V_Te + V_Te (adjacent, same plane) in freestanding 1L WTe2 (2H phase) by r2SCAN+rVV10 (remark: such values missed their lab check) => E(-/2-) - E_VBM 1.22 eV, E_CBM - E(-/2-) -0.05 eV, ε(-1/-2) vs. vacuum -3.65 eV